Computed values

compound	symmetry	system	theory	remark	result
Fe3Al4	I4/mmm	-	GGA-PBEsol	doubtful: the cell is unstable against strain in DFT	bulk modulus 147 GPa
Nb3Cu2Al4	C2/m	-	GGA-PBEsol	-	volume 15 Å³ per atom
tetragonal ordered Hf<sub>0.5</sub>Ti<sub>1.5</sub>P	I4mm	-	RPA@r2SCAN	-	energy of formation -1.1 eV per atom
tetragonal Pu-Ga compound PuGa	I4/mmm	-	SevenNet-0 (machine-learned potential)	doubtful	volume 23 Å³ per atom
trigonal Ti<sub>10</sub>Si<sub>6</sub>C	P-31m	-	r²SCAN	-	energy of formation -0.9 eV per atom
monoclinic Cu-In-Bi compound Cu<sub>4</sub>In<sub>3</sub>Bi	C2/m	-	HSE	doubtful: it includes the strain energy of another functional's geometry	energy relative to the Pmm2 order 3.872 meV/atom
Fe3NiN4	P-43m	-	r²SCAN	doubtful: two programs disagree under PBEsol	refractive index at 589 nm 2.659; extinction coefficient at 193 nm 1.593
tetragonal Pt-Al-In compound PtAlIn	P4/nmm	-	r2SCAN-L	-	theoretical band gap 0.0 eV
rhombohedral HfTi<sub>3</sub>C<sub>3</sub>Si	R3m	+0.5% uniaxial strain parallel to [0001]	r²SCAN	-	volume 12 Å³ per atom
trigonal RbAlSe<sub>2</sub>O<sub>8</sub>	P-3m1	P = 16 GPa	GGA-PBEsol	-	theoretical band gap 3.5 eV
cubic Ga-Bi compound GaBi	Pm-3m	-	r²SCAN	-	density 9.103 g/cm³; mean distance to the nearest neighbour 3.208 Å; lattice constant a 3.705 Å; mean distance from the Ga site to its 8 nearest neighbours 3.208 Å
RuCoCuAl	P4mm	+4.5% shear strain between [001] and [110]	r²SCAN	-	net moment 0.5 μB per atom
orthorhombic tantalum titanium molybdenum silicide Ta<sub>2</sub>TiMoSi<sub>4</sub>	Pmm2	+1% uniaxial deformation along [010], cell otherwise fixed	TM	-	density of states within about 0.2 eV of the Fermi level 0.419 states/eV per atom
Mg2LuSbO6	R3	-	HSE	-	volume 12 Å³ per atom
CoRhAl	P3m1	-	HSE	-	net moment 0.9 μB per atom
cubic potassium iron oxide KFeO<sub>3</sub>	Pm-3m	-	rev-vdW-DF2	-	theoretical band gap 0.0 eV